compound; case; functional; remark; result
Si dangling bond bonded to two O atoms and one Si atom near the interface between SiO2 and Si(001) in model 2; 0.9 Å into the amorphous SiO2 from interface 1, total charge +1, reaction: Si-H + H in a bond of the channel → bare Si + H2; HISS; "one path at one site in one model; the bonds that change differ from those named; the same calculation in HSE06 missed its lab check"; forward barrier 1.60 eV
SiO2/Si0.75Ge0.25(001) strained to Si; Si dangling bond (backed by two Si and one Ge, a centre of the Pb family) near the interface, 0.9 Å into the Si0.75Ge0.25 from interface 1, total charge 0, reaction: Si-Cl + H2O → Si-OH + HCl; RPBE; "one path at one site in one model; not checked against measurements"; "forward barrier 0.63 eV; reverse barrier 0.12 eV; reaction energy (final less initial state) 0.51 eV"
a regular O atom near the interface of amorphous Al2O3 on β-Ga2O3(-201); 1.4 Å into the amorphous Al2O3 from interface 1, total charge +1, reaction: O-H → H on another O, sought towards the channel's middle; HISS; "one path at one site in one model; not checked against measurements"; "forward barrier 0.41 eV; reverse barrier 0.67 eV; reaction energy (final less initial state) -0.26 eV"
a regular O atom near the interface of amorphous Al2O3 on amorphous InGaZn4O7; 1.0 Å into the amorphous InGaZn4O7 from interface 1, total charge +1, reaction: among the atoms of O-H, a step that breaks Zn-O and O-H and forms In-O and O-H; HISS; "one path at one site in one model; a more direct path may be much lower; not checked against measurements"; "forward barrier 0.86 eV; reverse barrier 0.08 eV"
an O vacancy near the interface of amorphous ZrO2 on amorphous Al2O3; 0.1 Å into the amorphous Al2O3 from interface 1, total charge +2, reaction: H in the O vacancy + H on a nearby anion → the vacancy + H2; DFT (r2SCAN); "one path at one site in one model; not checked against measurements"; "forward barrier 1.19 eV; reverse barrier 0.32 eV; reaction energy (final less initial state) 0.87 eV"
a Si dangling bond (backed by two O and one Ge) near the interface of SiO2 on Ge(001); 1.1 Å into the amorphous SiO2 from interface 2, total charge +1, reaction: Si-H + H on an anion → bare Si + H2; HISS; "one path at one site in one model; the bonds that change differ from those named; the reactants have a lower arrangement; the same calculation in HSE06 missed its lab check"; "forward barrier 0.83 eV; reaction energy (final less initial state) -0.48 eV"
missing O atom near the interface of amorphous HfO2 with amorphous InGaZnO4; 0.5 Å into the amorphous InGaZnO4 from interface 2, total charge +1, reaction: H in the O vacancy → the vacancy + H on a nearby anion; DFT (r2SCAN); "one path at one site in one model; not checked against measurements"; forward barrier 1.51 eV
missing O atom near the interface of amorphous HfO2 with amorphous InGaZn4O7; 2.9 Å into the amorphous InGaZn4O7 from interface 2, total charge 0, reaction: the O vacancy + H2 → 2 H on its cations; HISS; "one path at one site in one model; the reactants have a lower arrangement; not checked against measurements"; "forward barrier 0.56 eV; reaction energy (final less initial state) -1.19 eV"
missing O atom near the interface of amorphous SiO2 with amorphous InGaZnO4; 0.1 Å into the amorphous SiO2 from interface 2, total charge 0, reaction: the O vacancy + H2 → 2 H on its cations; RPBE; "one path at one site in one model; not checked against measurements"; "forward barrier 1.23 eV; reverse barrier 1.96 eV; reaction energy (final less initial state) -0.73 eV"
gallium dangling bond back-bonded to three nitrogen atoms near the interface of Si3N4 on polar Al0.25Ga0.75N faces; 0.6 Å into the Al0.25Ga0.75N from interface 1, the metal face, (0001), of Al0.25Ga0.75N against Si3N4, total charge 0, reaction: among the atoms of Ga• + HF, a step that breaks Al-H and N-H and forms H-H; DFT (r2SCAN); "one path at one site in one model; a more direct path may be much lower; a carrier stays in the bands, so the reacting atoms have another charge; not checked against measurements"; "forward barrier 0.94 eV; reverse barrier 0.06 eV"
V_O defect in the interface region of Si4O5N2 on Si(001); 4.7 Å into the amorphous Si4O5N2 from interface 1, total charge 0, reaction: among the atoms of Si-Si + H2, a step that breaks H-H and forms Si-H and Si-H; hybrid DFT (HSE06); "one path at one site in one model; a more direct path may be much lower; may include a change elsewhere in the stack; not checked against measurements"; "forward barrier 1.14 eV; reverse barrier 3.88 eV"
an N dangling bond (backed by two Si) near the interface of Si3N4 on the polar faces of GaN; 4.8 Å into the amorphous Si3N4 from interface 2, the N face, (000-1), of GaN against Si3N4, total charge 0, reaction: N• + H2 → N-H + H; r2SCAN+rVV10; "one path at one site in one model; not checked against measurements"; "forward barrier 0.06 eV; reverse barrier 0.48 eV; reaction energy (final less initial state) -0.42 eV"
an O vacancy near the interface of HfO2/SiO2 on Si0.75Ge0.25(001) strained to Si; 0.3 Å into the Si0.75Ge0.25 from interface 1, the upper (001) face of Si0.75Ge0.25 against SiO2, total charge 0, reaction: Si-Si + NH3 → Si-NH2 + H-Si; RPBE; "one path at one site in one model; not checked against measurements"; "forward barrier 3.77 eV; reverse barrier 1.23 eV; reaction energy (final less initial state) 2.55 eV"
missing O atom near the interface of amorphous HfO2 with amorphous SiO2; 0.8 Å into the amorphous SiO2 from interface 1, total charge 0, reaction: the O vacancy + H2 → 2 H on its cations; RPBE; "one path at one site in one model; the bonds that change differ from those named; may include a change elsewhere in the stack; not checked against measurements"; "forward barrier 2.73 eV; reverse barrier 2.02 eV; reaction energy (final less initial state) 0.71 eV"
Si dangling bond back-bonded to three Si atoms near the Al2O3/Si(001) interface; 0.5 Å into the Si from interface 2, the lower (001) face of Si against Al2O3, total charge 0, reaction: Si• + H2 → Si-H + H; HISS; "one path at one site in one model; the released atom ends up bonded, not free; the same calculation in HSE06 missed its lab check"; "forward barrier 1.01 eV; reverse barrier 1.04 eV; reaction energy (final less initial state) -0.03 eV"
near-interfacial O vacancy in the Al2O3/In0.5Ga0.5As(001) heterostructure (As-terminated substrate); 1.0 Å into the amorphous Al2O3 from interface 1, the upper As-terminated (001) face of In0.5Ga0.5As against Al2O3, total charge 0, reaction: the O vacancy + H2 → 2 H on its cations; RPBE; "one path at one site in one model; not checked against measurements"; forward barrier 0.59 eV
host-network oxygen near the interface of a-In3GaZn2O8 covered by a-Al2O3; 0.4 Å into the amorphous Al2O3 from interface 1, total charge +1, reaction: O-H → H on another O, sought towards the channel's middle; hybrid DFT (HSE06); "one path at one site in one model; may include a change elsewhere in the stack; not checked against measurements"; "forward barrier 0.04 eV; reverse barrier 1.04 eV; reaction energy (final less initial state) -1.00 eV"
a Si dangling bond (backed by three C) near the interface of SiO2 on 4H-SiC(1-100); 0.3 Å into the 4H-SiC from interface 2, total charge 0, reaction: Si• + H2 → Si-H + H; hybrid DFT (HSE06); "one path at one site in one model; this method missed its lab check"; forward barrier 0.74 eV
trivalent Si center back-bonded to two N atoms and one O atom near the Si(001)/Si2N2O interface; 3.4 Å into the amorphous Si2N2O from interface 2, total charge 0, reaction: Si-H + H2O → Si-OH + H2; RPBE; "one path at one site in one model; not checked against measurements"; "forward barrier 1.77 eV; reverse barrier 2.15 eV; reaction energy (final less initial state) -0.38 eV"
vacant O site near the interface of orthorhombic-phase Hf0.5Zr0.5O2(100) on amorphous SiO2; 5.0 Å into the amorphous SiO2 from interface 1, total charge 0, reaction: Si-Si + H2O → Si-OH + H-Si; hybrid DFT (HSE06); "one path at one site in one model; may include a change elsewhere in the stack; the start differs between HSE06 and r2SCAN; not checked against measurements"; forward barrier 1.40 eV
Al3≡N• dangling bond near the Al2O3/Al0.25Ga0.75N(0001) interface; 1.1 Å into the Al0.25Ga0.75N from interface 2, the N face, (000-1), of Al0.25Ga0.75N against Al2O3, total charge +1, reaction: among the atoms of N-H + H on an anion, a step that breaks N-H, Al-O and O-H and forms N-H and O-H; DFT (r2SCAN); "one path at one site in one model; a more direct path may be much lower; not checked against measurements"; "forward barrier 1.98 eV; reverse barrier 1.05 eV"
V_O defect in the interface region of HfO2 on Si(001); 0.3 Å into the amorphous HfO2 from interface 1, the upper (001) face of Si against HfO2, total charge +1, reaction: H in the O vacancy → the vacancy + H on a nearby anion; hybrid DFT (HSE06); "one path at one site in one model; not checked against measurements"; "forward barrier 2.06 eV; reverse barrier 2.20 eV; reaction energy (final less initial state) -0.14 eV"
an O vacancy near the interface of amorphous Al2O3 on amorphous InGaZnO4; 1.4 Å into the amorphous Al2O3 from interface 2, total charge +2, reaction: H in the O vacancy + H on a nearby anion → the vacancy + H2; hybrid DFT (HSE06); "one path at one site in one model; the start differs between HSE06 and r2SCAN; not checked against measurements"; forward barrier 1.41 eV
regular Hf–O bond near the interface between amorphous Al2O3 and amorphous HfO2 on top of it; 1.3 Å into the amorphous HfO2 from interface 1, total charge 0, reaction: Hf-O + H2 → Hf-H + H-O; r2SCAN+rVV10; "one path at one site in one model; the bonds that change differ from those named; not checked against measurements"; "forward barrier 0.12 eV; reverse barrier 0.76 eV; reaction energy (final less initial state) -0.64 eV"
a Ga dangling bond (backed by two As and one O) near the interface of Al2O3 on Ga-terminated GaAs(001); 0.8 Å into the GaAs from interface 1, the upper cation-terminated (001) face of GaAs against Al2O3, total charge 0, reaction: Ga-H + H′2 → Ga-H′ + HH′; RPBE; "one path at one site in one model; the start was held apart, and is no minimum; a doubtful saddle; no saddle lies above both ends; not checked against measurements"; forward barrier 0.00 eV
an O vacancy near the interface of amorphous HfO2 on amorphous In2O3; 0.0 Å into the amorphous HfO2 from interface 1, total charge +1, reaction: H in the O vacancy → the vacancy + H on a nearby anion; HISS; "one path at one site in one model; an end point may not be fully relaxed; may include a change elsewhere in the stack; more than one step, with one saddle converged; not checked against measurements"; forward barrier 2.35 eV
dangling bond of O3≡Si• type near the SiO2/Si0.5Ge0.5(001) interface (Si0.5Ge0.5 strained to Si); 3.6 Å into the amorphous SiO2 from interface 2, total charge 0, reaction: Si• + H2O → Si-OH + H; r2SCAN+rVV10; "one path at one site in one model; an end point may not be fully relaxed; the path dips below its start; not checked against measurements"; "forward barrier 0.42 eV; reaction energy (final less initial state) -0.34 eV"
single O vacancy near where noncrystalline Al2O3 meets the (11-20) face of ZnO; 0.5 Å into the amorphous Al2O3 from interface 1, total charge +1, reaction: H in the O vacancy → the vacancy + H on a nearby anion; HISS; "one path at one site in one model; not checked against measurements"; "forward barrier 2.94 eV; reverse barrier 0.75 eV; reaction energy (final less initial state) 2.19 eV"
missing O atom near the interface of amorphous Al2O3 with amorphous InGa3Zn2O8; 6.7 Å into the amorphous InGa3Zn2O8 from interface 2, total charge 0, reaction: the O vacancy + H2 → 2 H on its cations; HISS; "one path at one site in one model; not checked against measurements"; "forward barrier 1.30 eV; reverse barrier 0.95 eV; reaction energy (final less initial state) 0.35 eV"
an O vacancy near the interface of SiO2 on the polar faces of GaN; 6.1 Å into the amorphous SiO2 from interface 1, the Ga face, (0001), of GaN against SiO2, total charge 0, reaction: Si-Si + H2O → Si-OH + H-Si; r2SCAN+rVV10; "one path at one site in one model; may include a change elsewhere in the stack; not checked against measurements"; "forward barrier 0.98 eV; reverse barrier 3.51 eV; reaction energy (final less initial state) -2.54 eV"
near-interface Si dangling bond with three Si neighbours in HfO2/SiO2/Si(001); 0.6 Å into the Si from interface 4, the lower (001) face of Si against SiO2, total charge 0, reaction: Si-F + H2O → Si-OH + HF; HISS; "one path at one site in one model; not checked against measurements"; "forward barrier 1.43 eV; reverse barrier 1.09 eV; reaction energy (final less initial state) 0.34 eV"
Ge dangling bond back-bonded to three Ge atoms near the GeO2/Ge(001) interface; 0.9 Å into the Ge from interface 1, total charge 0, reaction: Ge• + HF → Ge-F + H; LC-ωPBE; "one path at one site in one model; a route with other bond changes is lower; more than one step, with one saddle converged; not checked against measurements"; "forward barrier 1.63 eV; reverse barrier 0.08 eV"